Computed values

a free-standing (-111) film of 6 cation layers cut from monoclinic (P21/c) Hf0.5Zr0.5O2, Hf and Zr in alternate planes, bare, doped with 1 Ta for Hf and 1 N for O per 44 Å² cell, dopants in the second cation layer by r²SCAN+rVV10 (remark: this method missed its lab check) => energy of segregation from the centre of the film (negative if favourable) -0.188 eV per Ta
HfZrO4 (hafnium zirconium oxide) in Cmmm, Cu_Zr by r²SCAN with HSE06 band edges (remark: this method missed its lab check on levels) => ZPL of the conduction-band-to-defect transition (initial charge state -1) 3.35 eV, relaxation energy for electron capture in charge state -1 0.86 eV, mean energy of the phonons coupled to electron capture by a center of charge -1 67 meV, lower-bound Huang-Rhys factor for capture of an electron by the defect with charge -1 12.8, classical NMP barrier (e⁻ capture, initial charge state -1) 1.82 eV, emission FWHM at 300 K for electron capture in charge state -1 0.61 eV
ZnSnO3 in the amorphous state, reaction Zn-O + NH3 → Zn-NH2 + H-O of one molecule with one Zn-O bond, at one 1.92 Å bond of the attacked ZnO4 unit, selected for low transition-state energy, the leaving O bound to 2 Zn and 1 Sn at 123° and 125° from the bond by r²SCAN on r²SCAN+rVV10 geometries (remark: barely checked against measurements; a learned potential made the glass; other bonds change too; probably about 0.2 eV too low, to judge by coupled cluster on molecules; the search is unsure in glasses with a metal; includes the molecule's move from another atom, where it may react more easily; the attacked bond doesn't fully break) => barrier height from the molecule's lowest-energy configuration adjacent to the bond 0.73 eV
N_O point defect close to the interface of amorphous Al2O3 on amorphous InGaZn4O7, a-InGaZn4O7 side of interface 1, d = 6.4 Å by TASK (remark: one site in one model; the glass itself may hold the carrier; a nearby site is lower; a lower state of another sort isn't counted; includes a wider rearrangement of the stack; the same calculation in HSE06 missed its lab check) => +5/+3 CTL referenced to the VBM of amorphous InGaZn4O7 0.20 eV, +5/+2 CTL referenced to the VBM of amorphous InGaZn4O7 0.35 eV
silicon oxycarbide (amorphous, 9 at% C, 0 at% H, model formula Si42C10O64), reaction Si-O + CH3OH → Si-OCH3 + H-O of one molecule with one Si-O bond, for one 1.63 Å bond taken as typical, leaving O linking 2 Si at 134°, attacked Si 4-fold coordinated by O, before uptake of the gas molecule by r²SCAN+rVV10 (remark: the glass is a bond-switching model) => atoms-in-molecules (AIM) charge on the Si undergoing attack 3.26 e, q_Bader(leaving O) -1.63 e
amorphous 3:2:1 indium-gallium-zinc oxide, O atom (bonded to 4 In; 3.33 Å from the defect) at interstitial H (charge +1; as a hydroxyl; nearest metals In at 2.5 Å, In at 2.5 Å, In at 2.6 Å, In at 3.1 Å and Ga at 3.3 Å) by r2SCAN meta-GGA (remark: such values missed their lab check; a learned potential made the glass) => ¹⁷O QCC (C_Q) -1.79 MHz, quadrupole asymmetry parameter η 0.53
the reaction Al(CH3CH(CH2)CH3)2* + Ni(tmeda)Cl2* → Al(CH3CH(CH2)CH3)2Cl* + Ni(tmeda)Cl* on Al-terminated NiAl(100), tmeda: tetramethylethylenediamine by r²SCAN+rVV10//rev-vdW-DF2 (remark: the same calculation in rev-vdW-DF2 missed its lab check; the saddle has no imaginary mode on a rigid slab; the barrier may be far too high, as the path may not begin at the reactant's lowest pose) => activation energy relative to the separately adsorbed reactants 1.20 eV
amorphous ternary oxide containing indium and zinc in a mole ratio of 2 to 1, O atom (bonded to 4 In; 3.57 Å from the defect) at an O vacancy holding one H (charge +1; as H on metal; the missing O was bonded to 4 In; nearest metals In at 1.9 Å, In at 2.4 Å, In at 2.4 Å, In at 2.8 Å and Zn at 3.5 Å) by r2SCAN meta-GGA (remark: not checked against measurements; a learned potential made the glass; without the cell's charged background, about 0.2 eV higher per unit of positive charge; with the core hole its sign may differ) => initial-state O 1s core-level binding energy shift relative to the O average in the defect-free film 0.08 eV, O 1s binding energy shift in the initial-state approximation, relative to the same atom without the defect -0.01 eV
zinc-blende InP in F-43m, In_P, μ_tot(q = +2) = 2 μB, μ_tot(q = +1) = 3 μB by r2SCAN meta-GGA (remark: the spin is unsure) => configuration-coordinate difference ΔQ between the q = +2 and q = +1 equilibrium geometries 3.25 amu^½ Å, max. atomic displacement, +2/+1 0.15 Å
reactant complex of the protolysis reaction Sc(N(CH3)2)3 + HCOOH → Sc(N(CH3)2)2(HCOO) + HN(CH3)2 in the gas phase, calculated as a singlet by ωB97X-D3(BJ) => ΔS(298 K, 1 bar) relative to separated reactants -147.0 J/(mol K), Hirshfeld partial charge summed over the first reactant's atoms -0.21 e
breaking of the silicon-silicon bond in SiF3-SiH2F (a molecular model of silicon) by HF under aqueous conditions, plus 3 explicit H2O, etchant conc. 1 M, proceeding associatively by r²SCAN-D4/SMD//B3LYP-D4 (remark: this method missed its lab check; the change with temperature is unreliable) => decadic logarithm of the Eyring–Polanyi rate per bond in s⁻¹ at 80 °C with etchant at 1 mol dm⁻³ -1.4
isolated (0001)-oriented La2O3 film with 6 cation layers, taken from the hexagonal P-3m1 structure, indexed on a 3.9 × 3.9 × 6.1 Å cell, 2×2 supercell, clean, 1 Y substituting for La per 53 Å² cell in the outermost cation layer by r²SCAN+rVV10 (remark: not checked against measurements) => solution energy (taking up bixbyite Y2O3 and giving off hexagonal La2O3) 0.637 eV per Y, doping-induced change in the vacuum level difference (dopant-side surface minus opposite surface) -0.12 eV
Pt(111) clean surface, reaction F* + SiF3* → SiF4 (ligand's removal by a reducing agent's fragment; following SiF4 → SiF3* + F*; the grafted Si is bonded to one Pt of the surface), A = 1.07 nm² per surface cell by rev-vdW-DF2//r²SCAN+rVV10 (remark: not checked against measurements; its electronic state is in doubt) => activation energy E_a 0.11 eV, activation energy of the reverse reaction starting from the adsorbed products 0.10 eV
amorphous In-Ga-Zn oxide (In:Ga:Zn = 4:1:1), O atom (bonded to 3 In; 3.25 Å from the defect) at an O vacancy with one H 3.7 Å away (charge -1; as H on metal; the missing O was bonded to 4 In; the metals nearest to the vacant site are Ga at 1.7 Å, In at 1.7 Å, In at 1.8 Å, In at 3.2 Å and Zn at 3.6 Å) by r2SCAN meta-GGA (remark: not checked against measurements; a learned potential made the glass; it may ionize in a larger cell; metals trap two of the electrons, and in HSE06 such forms are almost never as stable as charge +1; without the cell's charged background, about 0.2 eV higher per unit of positive charge; with the core hole its sign may differ) => initial-state O 1s core-level binding energy shift relative to the O average in the defect-free film -0.47 eV, O 1s binding energy shift in the initial-state approximation, relative to the same atom without the defect -0.07 eV
one Se guest atom on free-standing monolayer h-BN containing a four-atom pore (one N site and its three neighbours) with 6 rim O substituents, at its landing site by r²SCAN+rVV10 (remark: within the noise) => frozen-sheet ν̃_harm of the highest guest mode 45 cm⁻¹, harmonic vib. freq. of the guest (2nd highest, frozen host) 28 cm⁻¹, ω_harm of the guest (3rd highest mode, frozen sheet) 23 cm⁻¹
In2O3(111) (bixbyite, hydroxylated, 3.4 bridging OH/nm²), band of the symmetric In-O stretch of OH bonded to three In (mixed with the In-O stretch of OH bonded to Hf and In; one mode per cell) at the reacting site after the step O-H* + HfCl4 → O-HfCl3* + HCl, in-plane cell area of 1.8 nm² by rev-vdW-DF2 (remark: such values missed their lab check in r2SCAN+rVV10; noisy force constants; the product may have lower forms; less sure, as it couples to atoms that were held) => ν̃_harm 386 cm⁻¹
TS for F hopping inward at the tetragonal MoSi2(112) surface with Si termination, F coverage 4.8 nm⁻² (4 per cell), least strongly bound atom between its lowest-energy surface and subsurface (depth ≤ 2.15 Å) sites, others stay on the surface by rev-vdW-DF2 (remark: the highest saddle may be that of a move along the surface; the saddle leads to a state with a displaced host atom) => F z-coordinate relative to the top atoms of the clean slab (positive towards vacuum) 1.10 Å, distance from the fluorine atom to its nearest silicon neighbor 1.73 Å, distance d_F–F to the nearest neighbouring F of the overlayer 2.52 Å, Bader charge on F -0.89 e
Ru(0001) with 1 ML of H in fcc sites, N atom (in a molecule with no bond to the surface; bonded to 2 H and C) of intact adsorbed aniline, adsorbed at an areal density of 0.99/nm² by RPBE ΔSCF on r²SCAN+rVV10 geometries (remark: its lab check passed, but had no case like this) => E_B(N 1s) (E_F = 0, calibrated to one experimental line) 399.03 eV
SF6 adsorbed on hydroxylated monoclinic HfO2(001), with 7.6 bridging OH per nm², coverage 0.95 per nm², intact by ωB97M-V//r²SCAN+rVV10 (remark: not checked against measurements) => ΔE_ads (negative means binding) -0.36 eV
amorphous 5:1:6 indium-gallium-zinc oxide, Zn atom (bonded to 4 O; 3.55 Å from the defect) at an O vacancy (charge 0; the missing O was bonded to 1 In and 2 Zn; nearest metals In at 1.3 Å, Zn at 1.7 Å, Zn at 2.7 Å, Zn at 2.8 Å and Zn at 3.2 Å) by r2SCAN meta-GGA (remark: not checked against measurements; a learned potential made the glass; includes a lasting rearrangement of the glass; with the core hole its sign may differ) => initial-state Zn 1s core-level binding energy shift relative to the Zn average in the defect-free film -0.12 eV, Zn 1s binding energy shift in the initial-state approximation, relative to the same atom without the defect -0.09 eV
cubic O3Y2 in Ia-3, Hf_Y, charge 0, spin 1/2, on the Y site with 6 O at a mean 2.28 Å, about C1 symmetry, nucleus: O with 4 Y at 2.22 to 2.29 Å, 2.24 Å from the atom with the most spin by HSE06 hybrid DFT => a_iso(¹⁷O) -15.3 MHz, electron–nuclear dipolar coupling constant T for ¹⁷O (A∥ = A_iso + 2T) -3.57 MHz, nuclear quadrupole coupling constant of ¹⁷O -0.85 MHz, η 0.85, local spin population from Voronoi analysis 0.066 electrons, PAW-sphere s spin population of the atom 0.002 electrons
CH3NHCCH adsorbed on θ-CuAl2(101) (Al/Cu-terminated) by r²SCAN+rVV10//rev-vdW-DF2 (remark: the same calculation in rev-vdW-DF2 missed its lab check) => binding energy to the surface (negative if bound) -2.88 eV, formation energy relative to CH4(g), NH3(g) and H2(g) 3.69 eV
gas-phase dissociative electron attachment e⁻ + NbCl5(PMe3) → NbCl4(PMe3) + Cl⁻ by ωB97M-V//ωB97X-D3(BJ) (remark: not checked against measurements) => thermochemical threshold at 0 K -0.77 eV
CH3CH2I* → CH3CHI* + H* on Mo(110) already carrying 4.5 × 10¹⁴ N(CH3)2/cm², in-plane cell area 1.12 nm² by RPBE//rev-vdW-DF2 (remark: the program warned about an electronic state; the layer rearranges into a higher form than its reference, and a lower one may exist; a reactant or product has no intact minimum; further bonds break past the saddle; the reactant is unbound in this method, so this means little) => activation energy from the adsorbed reactant 2.58 eV